With PET-OMAD-S (machine-learned potential), we obtain for VNbGe4 (No. 12) a polycrystalline shear modulus in the Voigt-Reuss-Hill approximation of 95.86 GPa, a polycrystalline Young's modulus (Hill) of 233.8 GPa, a ν (Hill average) of 0.220, a longitudinal wave velocity of the polycrystalline aggregate of 5.800 km s⁻¹, a transverse elastic wave velocity in the polycrystal of 3.476 km s⁻¹ and a θ_D from elastic constants of 462.7 K.
Calculations on Hf2SnN (No. 160) with GGA-PBEsol yield a bulk resistivity × MFP, directional mean of 12.92 10⁻¹⁶ Ω m², a (ρλ)_ab of 10.09 10⁻¹⁶ Ω m², a ρ_0λ along c of 29.54 10⁻¹⁶ Ω m², a ν (Hill average) of 0.275, a longitudinal wave velocity of the polycrystalline aggregate of 4.716 km s⁻¹ and a transverse elastic wave velocity in the polycrystal of 2.627 km s⁻¹.